Crystal  Space group  System  Functional  Remark  ¹⁷⁷Hf isotropic hyperfine parameter a_iso [MHz]  Dipolar ¹⁷⁷Hf hyperfine coupling constant T (A∥ = a_iso + 2T) [MHz]
monoclinic HfO2  P21/c  F on O's site next to interstitial N, charge +1, spin 1/2, on the O site with 3 Hf at a mean 2.08 Å, about C1 symmetry, nucleus: Hf with 6 O at 2.11 to 2.21 Å, 1 N at 2.20 Å and 1 F at 2.26 Å, 2.2 Å from the atom with the most spin  PBEsol on HSE06 geometries  this charge is never the stable one; the isotropic part lacks core polarization  -11.3  0.64